When cubic Pb2FeNbO6 (lead iron niobium oxide) (space group #225) is calculated with LDA, the total magnetic moment per atom is 0.5 μB per atom.
When orthorhombic Eu2Zn4SiGe3 (space group #38) is calculated with BLYP+U+SOC, the total magnetic moment per atom is 1.4 μB per atom.
When Sc4FeIn3 (space group P4/mmm) is calculated with PBEsol, the total magnetic moment per atom is 0.1 μB per atom.
When a (010)-oriented monoclinic intermetallic Cr3Pd7 surface (space group #12) (7.7-Å-thick slab) is calculated with PBEsol (remark: not the ground state), the total magnetic moment per atom is 1.0 μB per atom.